First-principles data

| crystal | case | functional | remark | net spin on the atom (in its Voronoi cell) [electrons] |
|---|---|---|---|---|
| rutile (titanium dioxide) | nickel-for-titanium substitution (Ni_Ti), charge +1, spin 1/2, about C1 symmetry, nucleus: Ni with 6 O at 1.85 to 1.89 Å, part of the defect, 1.85 Å from the atom with the most spin | DD-PBE0 on HSE06 geometries | this charge is never the stable one; the ground state is unsure | 0.005 |
| baddeleyite-type hafnium oxide | niobium–zirconium defect pair (Nb_Hf–Zr_Hf), charge 0, spin 1/2, about C1 symmetry, nucleus: Hf with 7 O at 2.05 to 2.25 Å, 3.45 Å from the atom with the most spin | r²SCAN on HSE06 geometries | - | 0.005 |